Calculated properties

gaseous MoMe(CO), name: carbonyl(methyl)molybdenum by r²SCAN-D4//ωB97X-D3(BJ) (remark: not checked against measurements; a ground state's spin is unsure) → adiabatic electron affinity (AEA) 0.97 eV, VDE of the anion 1.24 eV
wet-etch step in which HF in water breaks the Si-O bond of the SiO₂ cluster model SiF₃-OSi(OH)₃, 3 further explicit waters, etchant at 1 mol/L, associative path by B3LYP-D4/C-PCM (remark: this method missed its lab check) → G(top) − G(bottom) at 25 °C for the two points that set the ωB97M-V barrier 34.7 kJ/mol
single Pd atom on freestanding 1H-WSe₂ monolayer with one Se vacancy in the top Se layer by r²SCAN+rVV10 (remark: this method missed its lab check) → binding energy at the most stable site, relative to the free atom (positive = bound) 4.67 eV, E_TS − E_free atom for penetration through the sheet 0.59 eV, formation energy at the most stable site, referenced to bulk Pd -0.23 eV, energy change on moving one Pd atom from the bulk to the transition state for crossing the sheet 5.03 eV, energy relative to an adatom on the pristine sheet at its deepest site -2.41 eV, energy relative to an adatom on the pristine sheet at the transition state for passing through 2.85 eV
quartz (silicon dioxide) in P3₂21, substitutional vanadium impurity at the silicon site, charge 0, spin 1/2, about C2 symmetry, nucleus: Si with 4 O at 1.61 to 1.62 Å, 3.14 Å from the atom with the most spin, mean of 2 alike by PBEsol on HSE06 geometries → atomic spin population (Voronoi partitioning) 0.004 electrons
Mo4 cluster adsorbed on monolayer MoTe₂, unreacted with the surface by r²SCAN+rVV10 in VASP (remark: this method missed its lab check; the program warned about an electronic state) → energy of the heaped or upright form less the flat-lying form -0.38 eV
corundum (aluminum oxide), point defect V_O, charge -1, spin 1/2, about C1 symmetry, nucleus: Al with 5 O at 1.83 to 2.05 Å, 3.61 Å from the atom with the most spin by DD-PBE0 on HSE06 geometries (remark: this charge is never the stable one; the isotropic part lacks core polarization) → isotropic ²⁷Al HFCC 530 MHz, axial hyperfine coupling constant b of ²⁷Al with A∥ = a + 2b 22.7 MHz
polar orthorhombic (Pca21) ZrO2 with Ba on 3.12% of the cation sites and compensating vacancies on 1.56% of the O sites, (001) film at +3% biaxial strain, one quasi-random Zr31BaO63 cell, uniform polarization reversal with oxygen crossing the cation planes, through Pbcm by DFT (PBEsol) (remark: not checked against measurements) → ferroelectric switching barrier 143.4 meV per formula unit, ΔE(reversed − initial), same dopant site occupancy 0.0 meV per formula unit, half the switched polarization along c 70.7 μC/cm²
AlZr₃ in Pm3̄m, Zr_Al antisite paired with an Al interstitial, lowest such form found by DFT (r2SCAN) → Ω_rel (supercell size: 108 sites) 35.9 Å3
Ta in Im-3m, Al on Ta's site by PBEsol + defect scattering theory → residual resistivity per atomic percent in the dilute limit 5.17 μΩ cm per at.%
Ti(CH₃)₂_ad + H_ad → Ti(CH₃)_ad + CH₄_ad on TiSi(210) (Si-terminated, b < c < a) by harmonic transition-state theory on r²SCAN+rVV10//rev-vdW-DF2 (remark: the same calculation in rev-vdW-DF2 missed its lab check on barriers; the saddle is only one stage's, and another may be higher; DFT didn't follow the whole path) → 300 °C reverse rate constant per site at unit coverages, log10(k/s⁻¹) 9.1
Al on In's site with added H near the interface of amorphous Al2O3 on amorphous In3GaZn2O8, 0.1 Å into the amorphous Al2O3 from interface 1 by TASK (remark: one site in one model; shallow levels aren't counted; includes a wider rearrangement of the stack) → charge state stable throughout the band gap of amorphous In₃GaZn₂O₈ 1 e
amorphous In-Zn-O with In:Zn = 1:5, Zn atom (with a share of the trapped electrons; neighbours O at 1.92 and 2.03 Å; H at 2.01 Å; nearest metal Zn at 2.44 Å; 2.01 Å from the defect) at an O vacancy holding one H (charge -1; as H on metal; the missing O was bonded to 4 Zn; nearest metals Zn at 1.8 Å, Zn at 1.9 Å, Zn at 2.1 Å, Zn at 2.7 Å and Zn at 3.1 Å) by DFT (r2SCAN) (remark: a learned potential made the glass; it may ionize in a larger cell; metals trap two of the electrons, and in HSE06 such forms are almost never as stable as charge +1) → defect-induced increase in the s-electron population of the atom's sphere 0.13
gas-phase reaction Si(CH3)3(OH) → Si(CH2)(CH3)2(OH) + H by a collision-limit estimate on ωB97M(2)//PBE0-D3(BJ) with Lindemann falloff (remark: not checked against measurements) → log10 of the upper limit to the rate constant in s⁻¹ at 300 °C in 100 Pa of N₂ -21.5
gas-phase ion-pair formation e⁻ + SiF3(NHtBu) → SiF3⁻ + NHtBu⁺ (rearranged) + e⁻ by B2GP-PLYP-D3(BJ)//ωB97X-D3(BJ) (remark: not checked against measurements) → E_th (thermochemical, 0 K) 7.46 eV
removal of one hydrogen atom from an isolated SnH₂(OH₂) molecule to leave SnH(OH₂) by PBE0-D3(BJ)//ωB97X-D3(BJ) (remark: not checked against measurements) → bond dissociation energy (BDE) at 0 K 2.64 eV
the reaction SiH2I2* → SiH2I* + I* on Si-terminated C49-TiSi2(021) (axes a < c < b) by RPBE//rev-vdW-DF2 (remark: not checked against measurements) → energy change of the surface reaction, each species adsorbed on its own -1.18 eV